Computed values

We ran CCSD(T)//ωB97X-D3(BJ) on gaseous MoCl4I (name: tetrachloroiodomolybdenum) (remark: not checked against measurements; a ground state's spin is unsure) and found that its adiabatic ionisation energy is 8.85 eV.